Simulation summary

At the DFT (r2SCAN) level, Ta5WAs2 (space group Immm) shows a plasma frequency of 3.75 eV, a rms Fermi velocity of 3.84 ×10⁵ m/s, a resistivity times mean free path of 14.0 ×10⁻¹⁶ Ω m², a lowest plasma frequency of 2.74 eV, a highest plasma frequency of 4.19 eV and a resistivity times mean free path along best axis of 11.3 ×10⁻¹⁶ Ω m².

At the DFT (r2SCAN) level, tetragonal FrClF3 (space group No. 139) shows a hole mass (in the ab plane) of 2.7 m_e.

At the DFT (r2SCAN) level, monoclinic Zr2FeGe2 (space group No. 12) shows a mean Bader charge (Zr) of 1.39 e, a mean Bader charge (Fe) of -0.25 e and a mean Bader charge (Ge) of -1.26 e.

According to r2SCAN+rVV10, monoclinic C6H2NF5 (space group No. 9) has a nearest neighbours (H–N) of 1.01 Å, a nearest neighbours (C–F) of 1.34 Å and a nearest neighbours (C–N) of 1.37 Å.